AlZnLiBa [R3m], at the lattice parameters of BaCuZnAl; r2SCAN meta-GGA; average nearest-neighbor distance 2.736 Å; average nearest-neighbor distance at the 6-coordinate Li site 2.620 Å
Bi<sub>4</sub>Se<sub>3</sub> [R-3m]; r2SCAN+D3(BJ); cell length a 4.261 Å; c-axis lattice parameter 82.31 Å; ρ<sub>calc</sub> 8.258 g/cm^3; average nearest-neighbor distance 2.941 Å